compound, symmetry, case, theory, remark, result
Hf6VAs2, P31m, -, HSE06, -, density of states within about 0.4 eV of the Fermi energy 0.560 states/eV per atom
BaCu4P2(110), No. 12, 7.6-Å-thick slab, r2SCAN+SOC, -, density of states within about 0.2 eV of the Fermi energy 0.279 states/eV per atom
HfCoNi4, No. 216, "V(Co)× defect, 24-site supercell, all Δμ = 0 relative to the elemental phases", LDA, doubtful: it includes the strain energy of another functional's geometry, ΔE_f 1.2 eV
USbS, No. 129, -, OFR2, -, density of states within about 0.2 eV of the Fermi energy 1.181 states/eV per atom; spin polarisation near the Fermi level 69.49 %; largest on-site spin moment 2.450 Bohr magnetons
Zn2MnPN4, No. 42, "Al(Zn) defect, 1-in-8 replacement", HSE06, doubtful: it includes the strain energy of another functional's geometry, energy of substitution -3.0 eV
SrSn2, No. 164, "Ga(Sn) defect, 1-in-18 replacement", r2SCAN, -, energy of substitution -0.1 eV
MgLa2Zn(110), No. 123, 5.3-Å-thick slab, r2SCAN+SOC, -, workfunction 2.9 eV
HfZrTi2N4, P4/mmm, -, EV93, -, density of states within about 0.4 eV of the Fermi energy 0.446 states/eV per atom